DFT results

Within MACE-MPA-0 (machine-learned potential), La2CoHfO6 (P4/mmm) is found to have a volume of 13 Å³ per atom.
Within r²SCAN+rVV10, W3MoS8 (P-6m2) is found to have a hole mass (harmonic mean over directions) of 0.705 m_e, a shear modulus (Hill average) of 42.32 GPa, a Young's modulus (Hill average) of 102.7 GPa, an elastic constant C11 of 250.2 GPa and an elastic constant C12 of 59.79 GPa.